Computed values

Formula  System  Theory  Remark  ⁶⁷Zn C_Q [MHz]  Asymmetry η$_{Q}$ of the quadrupole coupling tensor
low-density amorphous InGaZnO$_{4}$ (4.75 g/cm³)  Zn atom (neighbours O at 1.85, 1.96 and 2.03 Å; H at 1.71 Å; nearest metal Zn at 2.50 Å; 1.71 Å from the defect) at an O vacancy holding two H (charge 0; as two H on metals; the missing O was bonded to 1 In and 3 Zn; nearest metals Zn at 1.9 Å, In at 2.0 Å, Zn at 2.1 Å, Zn at 2.9 Å and Zn at 3.1 Å)  LAK on r²SCAN geometries  such values missed their lab check; a learned potential made the glass  -25.0  0.13